DFT results

Calculations on the (111) face of potassium polonide (Fm-3m, #225) (19.1 Å thick layer) with TASK yield an ionization potential of 3.42 eV.

Calculations on gamma′-PtFe<sub>3</sub>N with DFT-PBEsol yield an elastic constant C44 of 102.2 GPa, a largest spin moment on one atom of 2.454 μB, a Poisson's ratio (Hill average) of 0.298, a longitudinal speed of sound in a polycrystal of 5.868 km/s, a transverse speed of sound in a polycrystal of 3.147 km/s and an elastic Debye temperature of 470.7 K.

With DFT (LDA), we obtain for Hf incorporated on the Mo sublattice in D019 Co<sub>3</sub>Mo (P6<sub>3</sub>/mmc, #194) (site fraction 1/6) a density of states within about 0.4 eV of the Fermi level of 1.013 states/eV per atom, a net spin moment of the cell of 0.006 μB and a largest spin moment on one atom of 0.001 μB.

With DFT-PBEsol, we obtain for P incorporated on the S sublattice in Al<sub>2</sub>SSe<sub>2</sub> (I4<sub>1</sub>md, #109) (site fraction 1/6) a substitution energy of 2.55 eV.